Computed values

| Formula | Space group | Case | Method | Remark | Net magnetic moment [μB/atom] |
|---|---|---|---|---|---|
| CrMoC$_{2}$ | P4/mmm | - | LAK | - | 0.5 |
| monoclinic Sr2HfRuO6 | #12 | -1% biaxial strain parallel to (100) | DFT (PBEsol) | - | 0.2 |
| CrMnB$_{8}$ | P2/m | - | DFT (PBEsol) | - | 0.1 |
| Ti$_{2}$RuAlO$_{6}$ | C2/m | 12 GPa | DFT (PBEsol) | - | 0.2 |
| MnFe$_{2}$PtNi$_{8}$ | Pmmm | - | WC | - | 1.2 |
| Fe$_{2}$Co$_{3}$Ni$_{3}$ | P$\bar{4}$m2 | - | DFT (PBE) | - | 1.5 |
| K$_{2}$CoPtF$_{6}$ | P4/mmm | - | DFT-LDA | doubtful: a missing or small moment may come from starting with too little spin, or none | 0.3 |
| Co$_{7}$Cu$_{3}$ | Amm2 | +1% [010] uniaxial strain | DFT (PBEsol) | - | 1.1 |
| CrTa$_{2}$CN$_{2}$ | Imm2 | - | DFT (PBEsol) | - | 0.2 |
| CdMn2SnO6 | R3 | on the lattice of CoMn2SnO6 | DFT (PBE) | - | 0.8 |
| Ta$_{2}$VN$_{3}$ | Immm | - | DFT (PBEsol) | - | 0.1 |
| La$_{2}$Co$_{6}$Ge$_{3}$ | P$\bar{6}$2m | - | DFT (PBE) | - | 0.6 |